DFT results

Crystal & Space group & System & measured & Functional & Remark & Result \\
\hline
anti-ThCr2Si2-type Gd$_{2}$BiO$_{2}$ & - & - & - & r²SCAN & - & net magnetic moment μ 2.80 μB per atom \\
Ti$_{6}$Co$_{5}$Ni & #71 & - & - & GGA-PBEsol & - & cell volume per atom 12.8 A^3/atom \\
CoNi$_{3}$Se$_{2}$S$_{2}$ & #35 & - & - & MS1 & - & mean density of states in a window of roughly ±0.2 eV centred on E$_{F}$ 0.606 states/eV per atom; electron spin polarization in an energy window around E$_{F}$ 40.33 %; max. atomic spin moment m$_{s}$ 1.244 μ_B \\
SrS$_{3}$ (strontium trisulfide) & #113 & - & - & AM05 & without LO-TO splitting & highest phonon wavenumber at q = 0 (without LO–TO splitting) 448 cm-1 \\
MgBeSnPbP$_{4}$ & #39 & - & - & SCAN & doubtful: it includes the strain energy of another functional's geometry & E − E(I$\bar{4}$ ordering) 22.06 meV per atom \\
Ca$_{2}$C & #225 & - & - & PET-MAD-S 1.6 (machine-learned potential) & - & ΔE$_{f}$ 0.21 eV/atom \\
Hg$_{2}$Be$_{3}$Se$_{3}$Te$_{2}$ & #8 & uniaxial strain ∥ [010]: +1% & - & r²SCAN & - & conduction-band effective mass 0.15 m_e \\
Ag$_{3}$AsO$_{3}$ & #161 & - & - & MACE-MPA-0 (machine-learned potential) & - & elastic stiffness coefficient c$_{44}$ 15.07 GPa; Voigt-Reuss-Hill Poisson ratio ν$_{VRH}$ 0.368; longitudinal wave velocity of the polycrystalline aggregate 3.133 km s⁻¹; transverse wave speed c$_{T}$ in a polycrystalline solid 1.433 km s⁻¹; θ$_{D}$^el 196.3 K \\
In$_{4}$Al$_{2}$N$_{3}$Sb$_{3}$ & #156 & - & - & GGA-PBEsol & - & cell volume per atom 20.2 A^3/atom \\
Hf$_{2}$Co$_{7}$ & #12 & - & - & HSEsol & - & mean density of states in a window of roughly ±0.2 eV centred on E$_{F}$ 0.382 states/eV per atom; electron spin polarization in an energy window around E$_{F}$ -22.15 %; max. atomic spin moment m$_{s}$ 1.898 μ_B \\
NbB$_{2}$ (niobium diboride) & #194 & - & - & MS-PBEl & - & cell volume per atom 9.9 A^3/atom \\
TiMo$_{4}$Al & #12 & uniaxial strain ∥ [001]: +1.5%, transverse dimensions constant & - & GGA-PBEsol & - & theoretical bandgap energy 0.00 eV \\
MnB$_{2}$ (manganese diboride) & #191 & - & ordered moment 2.6 μB (for Mn, 77 K) & vdW-DF2 & - & mean density of states in a window of roughly ±0.4 eV centred on E$_{F}$ 0.241 states/eV per atom; max. atomic spin moment m$_{s}$ 2.318 μ_B \\
SnCuLa$_3$Se$_7$ & #173 & - & - & CAM-B3LYP & - & theoretical E$_{g}$^dir 5.174 eV \\
Hf$_{2}$Pt$_{3}$Cu$_{3}$ & #47 & 1.5 GPa & - & GGA-PBEsol & - & mean density of states in a window of roughly ±0.2 eV centred on E$_{F}$ 0.707 states/eV per atom \\
MnFe6 & C2/m & +1% uniaxial strain along [010] & - & N12 & not the ground state & net magnetic moment μ 0.57 μB per atom \\
Lu8O8H7F & R3m & at 10 GPa & - & PET-MAD-S 1.6+D3(BJ) (machine-learned potential) & - & cell volume per atom 10.9 A^3/atom \\
BaSrCdLaTe$_{4}$ & #10 & - & - & HSE & - & θ$_{D}$^el 171.4 K \\
LaCuAuSn$_{2}$ & #119 & lattice parameters set to LaCuAuGe$_{2}$ values & - & PBEsol+D3(BJ) & - & mean density of states in a window of roughly ±0.2 eV centred on E$_{F}$ 0.251 states/eV per atom \\
As$_{2}$Sb$_{2}$Se$_{3}$Te$_{3}$ & #10 & - & - & HSE06+D3(BJ) & doubtful & conduction-band effective mass 0.12 m_e \\
Mg$_{2}$Zn$_{3}$SSe$_{4}$ & #160 & - & - & r²SCAN & - & conduction-band effective mass 0.18 m_e \\
C$_{4}$H$_{6}$N$_{2}$O$_{4}$ & #2 & 3 GPa & - & rVV10 & doubtful & directional harmonic mean hole mass ⟨1/m$_{h}$*⟩⁻¹ 3.017 m_e \\
ZrNiGe & #129 & - & - & BLYP & - & ΔE$_{f}$ -0.64 eV/atom \\
AuRhGeS$_{4}$ & #74 & - & - & r²SCAN & - & conduction-band effective mass 0.35 m_e \\
C$_{14}$H$_{24}$Ge$_{2}$ & #12 & 1 GPa & - & HSE06+D3 & - & theoretical bandgap energy 5.61 eV \\
Hf6ScGaN & F-43m & - & - & PET-OMat-S (machine-learned potential) & - & cell volume per atom 19.5 A^3/atom \\
RuCu$_{3}$Al$_{3}$ & #160 & uniaxial strain ∥ [11$\bar{2}$0]: -1% & - & HSE & - & cell volume per atom 13.7 A^3/atom \\
SrCo2Mn2O8 & R-3 & - & - & r²SCAN & - & max. atomic spin moment m$_{s}$ 2.590 μ_B \\
C12H12Br4CuN2 & P-1 & at 8 GPa & - & PBEsol+DMFT & - & largest long-lived d-shell local moment in the paramagnetic state 0.164 μ_B; max. instantaneous d moment 0.542 μ_B; ratio of the quasiparticle effective mass to the band mass 1.229 \\
Ta$_{8}$Nb$_{2}$Pt & #12 & - & - & r²SCAN & - & average distance from the Pt site to its 8 nearest neighbors 2.837 Å \\
TiAg$_{2}$Al & #123 & - & - & HISS & - & frequency of the lowest Γ-point optical mode (negative values denote imaginary frequencies) 83.08 cm-1 \\
In$_{4}$SbAs$_{3}$Si$_{4}$S$_{4}$ & #160 & - & - & GGA-PBEsol & - & cell volume per atom 24.3 A^3/atom \\